DFT results

Compound	Space group	System	Method	Result
As8O13	R3m	gap: G0W0	the Bethe-Salpeter equation (on r²SCAN's bands)	BSE binding energy of the lowest singlet exciton 1.812 eV; offset above S1 of the lowest singlet exciton that is not optically dark 0.000 meV; ΔEST 427.1 meV
Cl1 S1 Sc1	Pmmn	-	the Bethe-Salpeter equation (on r²SCAN's bands)	BSE binding energy of the lowest singlet exciton 0.361 eV; E(first bright exciton) − E(S1) 234 meV; first bright exciton's total oscillator strength 1.14 per nm³; oscillator strength f of the lowest-energy bright exciton, maximized over light polarization 3.4 per nm³; ΔEST 50.4 meV